Simulation summary

## elementary step SiF<sub>2</sub>N(CH<sub>3</sub>)<sub>2</sub>* + * → SiFN(CH<sub>3</sub>)<sub>2</sub>* + F* on Mo<sub>3</sub>Si(110) with Si termination
RPBE//rev-vdW-DF2 results
forward barrier E<sub>a</sub>,fwd, referenced to the adsorbed reactant: 0.85 eV

## reaction RhCp(CO)2* → Rh(CO)2* + (Cp)* on Rh(111) precovered with 5.1 H per nm², 1.57 nm² of surface per periodic cell
r2SCAN+rVV10//rev-vdW-DF2 results
remark: the same calculation in rev-vdW-DF2 missed its lab check on clean surfaces' barriers; only an estimate, as no saddle converged; the slab's lower magnetic state isn't used; DFT didn't follow the whole path
forward barrier E<sub>a</sub>,fwd, referenced to the adsorbed reactant: 0.49 eV
transition-state energy relative to the gas-phase reactant: -3.13 eV

## the reaction cyclo[C(CHC)CHCHCHCH]* → cyclo[C(CHC)CCHCHCH]* + H* on Ir(111)
optB88-vdW//rev-vdW-DF2 results
remark: the same calculation in rev-vdW-DF2 missed its lab check
forward barrier E<sub>a</sub>,fwd, referenced to the adsorbed reactant: 1.22 eV

## dissociation of MoO<sub>2</sub>(NH<sub>2</sub>)Br<sub>2</sub>* into MoO<sub>2</sub>Br<sub>2</sub>* and NH<sub>2</sub>* on Mo/N-terminated β-Mo<sub>2</sub>N(001)
RPBE//rev-vdW-DF2 results
remark: further bonds break past the saddle
forward barrier E<sub>a</sub>,fwd, referenced to the adsorbed reactant: 0.58 eV

## CCHCHC* → CHCHC* + C* step on silicon-terminated C54-TiSi<sub>2</sub>(111)
r2SCAN+rVV10//rev-vdW-DF2 results
remark: the same calculation in rev-vdW-DF2 missed its lab check; the surface itself rearranges; a much lower path may exist
forward barrier E<sub>a</sub>,fwd, referenced to the adsorbed reactant: 1.25 eV

## elementary step CH<sub>3</sub>C(CH<sub>3</sub>)NCHC* + * → CH<sub>3</sub>C(CH<sub>2</sub>)NCHC* + H* on CoSi<sub>2</sub>(111) with Si termination
r2SCAN+rVV10//rev-vdW-DF2 results
remark: the same calculation in rev-vdW-DF2 missed its lab check
forward barrier E<sub>a</sub>,fwd, referenced to the adsorbed reactant: 0.78 eV

## reaction Al(EtCp)(CH3)* → Al(EtCp)* + CH3* on Al-terminated RuAl(100)
r2SCAN+rVV10//rev-vdW-DF2 results
remark: the same calculation in rev-vdW-DF2 missed its lab check
forward barrier E<sub>a</sub>,fwd, referenced to the adsorbed reactant: 1.62 eV

## loss of one H atom from adsorbed CH<sub>3</sub>NH<sub>2</sub> to the Mo(110) surface, leaving CH<sub>3</sub>NH* and H*
RPBE//rev-vdW-DF2 results
forward barrier E<sub>a</sub>,fwd, referenced to the adsorbed reactant: 0.91 eV
transition-state energy relative to the gas-phase reactant: 0.25 eV

## SiF<sub>2</sub>N(CH<sub>3</sub>)<sub>2</sub>* → N(CH<sub>3</sub>)<sub>2</sub>* + SiF<sub>2</sub>* on Ni/Si-terminated NiSi(111)
RPBE//rev-vdW-DF2 results
forward barrier E<sub>a</sub>,fwd, referenced to the adsorbed reactant: 0.84 eV

## side-chain bond scission in cyclo[C(C(C)(CH<sub>2</sub>))CCC(CH<sub>3</sub>)(O)CHCH]* to form cyclo[C(C(C)(CH))CCC(CH<sub>3</sub>)(O)CHCH]* and H* on Ru(10-11)
rev-vdW-DF2 results
remark: this method missed its lab check
forward barrier E<sub>a</sub>,fwd, referenced to the adsorbed reactant: 0.75 eV

## BHOC(CH<sub>3</sub>)(CHC(CH<sub>3</sub>)(O))* → BOC(CH<sub>3</sub>)(CHC(CH<sub>3</sub>)(O))* + H* on Co(0001)
r2SCAN+rVV10//rev-vdW-DF2 results
remark: the same calculation in rev-vdW-DF2 missed its lab check
forward barrier E<sub>a</sub>,fwd, referenced to the adsorbed reactant: 0.57 eV

## the reaction Ti(N(CH3)2)3(Cp)* → Ti(cyclo[CCHCHCHCH])(N(CH3)2)3* + H* on Al-terminated Al3Ti(110)
rev-vdW-DF2 results
remark: this method missed its lab check
forward barrier E<sub>a</sub>,fwd, referenced to the adsorbed reactant: 1.06 eV
transition-state energy relative to the gas-phase reactant: -0.05 eV